Q: What does r2SCAN on r2SCAN+rVV10 geometries give for a surface Co atom (bonded to 7 Si, and to C of the adsorbate; 0.4 Å below the adsorbate-free surface's top heavy atom) beside reacted CF3COOH (split into OH (on Co and Si) and C2F3O (on Co and Si)) on Si-terminated bare CoSi$_2$(111) surface (outermost trilayer Si-Co-Si) (coverage 0.91 per nm²) (remark: other products may be lower)?
A: The atoms-in-molecules (AIM) charge on Co in the ground state is -0.81 e and the Bader charge on Co in the core-hole state, including the charge of the hole is -0.61 e.

Q: What does HSE06 on r2SCAN+rVV10 geometries give for the 180° polarization domain wall on (31$\bar{4}$0) in wurtzite-structure AlN (an IDB* with a kink every 3½ cells, whose step moves those kinks, at -2% biaxial strain across the polar axis) (remark: not checked against measurements; small changes of the gap are unreliable)?
A: The computed band gap (of a single domain, on the supercell's k-mesh) is 6.02 eV, the computed band gap (with the walls, on the supercell's k-mesh) is 5.92 eV, the valence band maximum relative to that of a single domain is 0.08 eV and the CBM relative to the single-domain CBM is -0.02 eV.